DFT results

Compound  Space group  Case  Method  Remark  Conductance per unit width in the ballistic limit [G₀/nm]  Ballistic conductance normalised to cross-sectional area [×10¹⁵ S/m²]  Ballistic conductance per unit area relative to bulk  Conductivity ratio σ/σ$_{bulk}$ assuming equal, constant relaxation times
PdSi  Pnma  free-standing 1.84 nm thick (001) film, 24 atomic layers, both faces Si-terminated and cut 0.73 Å above the next Pd layer, 300 K, current along [100]  RPBE on rescaled r2SCAN geometries  not checked against measurements  10.0  0.417  0.719  0.572